Simulation summary

crystal & symmetry & functional & remark & highest-frequency Γ mode without LO–TO splitting [1/cm] \\
\hline
monoclinic Al$_2$NiPt & Cm & MACE-MPA-0 (machine-learned potential) & without LO-TO splitting & 343 \\